Simulation summary

## Pmc21 AlGaN2(010) [wurtzite (10-10)] on Fm-3m CaTe(100)
r2SCAN+rVV10 with HSE06 band edges results
valence band lineup (AlGaN<sub>2</sub> measured from CaTe): -1.82 eV
conduction band lineup (AlGaN<sub>2</sub> measured from CaTe): 0.54 eV

## Cmc21 Bi2GeO5(100) on I-42m Cu2CdSnS4(001)
r2SCAN+rVV10 with HSE06 band edges results
valence band lineup (Bi<sub>2</sub>GeO<sub>5</sub> measured from Cu<sub>2</sub>CdSnS<sub>4</sub>): -2.84 eV

## cubic GaN(110)/cubic La<sub>2</sub>O<sub>3</sub>(110) heterojunction
r2SCAN+rVV10 with HSE06 band edges results
valence band lineup (GaN measured from La<sub>2</sub>O<sub>3</sub>): 0.92 eV
conduction band lineup (GaN measured from La<sub>2</sub>O<sub>3</sub>): -0.99 eV
experiment: the interface of GaN with La2O3: valence band offset = 1.9 eV (GaN's edge is the higher, MBE film, XPS), conduction band offset = 0.9 eV (La2O3's edge is the higher, MBE film, XPS)

## tetragonal Ba<sub>4</sub>As<sub>2</sub>O(001)/hexagonal AlN(11-20) heterojunction
r2SCAN+rVV10 with HSE06 band edges results
valence band lineup (Ba<sub>4</sub>As<sub>2</sub>O measured from AlN): 2.82 eV
conduction band lineup (Ba<sub>4</sub>As<sub>2</sub>O measured from AlN): -1.69 eV

## tetragonal NdSF(001)/hexagonal InN(10-10) heterojunction
r2SCAN+rVV10 with HSE06 band edges results
remark: 4f levels left out
valence band lineup (NdSF measured from InN): 0.52 eV
conduction band lineup (NdSF measured from InN): 1.89 eV

## cubic Si(110)/tetragonal CuAlS<sub>2</sub>(110) heterojunction, fit 2
r2SCAN+rVV10 with dielectric-dependent hybrid r2SCAN band edges results
remark: not checked against measurements
valence band lineup (Si measured from CuAlS<sub>2</sub>): 1.48 eV
conduction band lineup (Si measured from CuAlS<sub>2</sub>): -0.84 eV

## tetragonal Si<sub>3</sub>Ge(112) [diamond structure (110)]/tetragonal CuAlSe<sub>2</sub>(110) heterojunction
DFT-HSE06 results
remark: not checked against measurements
valence band lineup (Si<sub>3</sub>Ge measured from CuAlSe<sub>2</sub>): 0.87 eV
conduction band lineup (Si<sub>3</sub>Ge measured from CuAlSe<sub>2</sub>): -0.59 eV

## orthorhombic GdScO<sub>3</sub>(100)/cubic La<sub>2</sub>Zr<sub>2</sub>O<sub>7</sub>(110) heterojunction
r2SCAN+rVV10 with HSE06 band edges results
remark: 4f levels left out
valence band lineup (GdScO<sub>3</sub> measured from La<sub>2</sub>Zr<sub>2</sub>O<sub>7</sub>): -0.39 eV
conduction band lineup (GdScO<sub>3</sub> measured from La<sub>2</sub>Zr<sub>2</sub>O<sub>7</sub>): 0.34 eV

## cubic InAs(100)/tetragonal MgGeAs<sub>2</sub>(001) heterojunction
DFT-HSE06 results
remark: not checked against measurements
valence band lineup (InAs measured from MgGeAs<sub>2</sub>): 0.16 eV
conduction band lineup (InAs measured from MgGeAs<sub>2</sub>): -1.07 eV

## P-1 HfZrO4(101) [baddeleyite (-101)] on Fmmm Rb2P3(111)
r2SCAN+rVV10 with HSE06 band edges results
valence band lineup (HfZrO<sub>4</sub> measured from Rb<sub>2</sub>P<sub>3</sub>): -3.47 eV
conduction band lineup (HfZrO<sub>4</sub> measured from Rb<sub>2</sub>P<sub>3</sub>): 0.54 eV

## trigonal BaMg<sub>2</sub>As<sub>2</sub>(0001)/tetragonal Ga<sub>2</sub>AsP(100) [zincblende (110)] heterojunction
r2SCAN+rVV10 with HSE06 band edges results
valence band lineup (BaMg<sub>2</sub>As<sub>2</sub> measured from Ga<sub>2</sub>AsP): -0.27 eV
conduction band lineup (BaMg<sub>2</sub>As<sub>2</sub> measured from Ga<sub>2</sub>AsP): -0.46 eV

## Fd-3m Si(100) on P213 FeSi(100)
r2SCAN+rVV10 with HSE06 band edges results
valence band lineup (Si measured from FeSi): 0.19 eV
conduction band lineup (Si measured from FeSi): -0.15 eV
experiment: FeSi on Si: Schottky barrier for electrons = 0.62 eV ((100) face, n-type Si, polycrystalline silicide)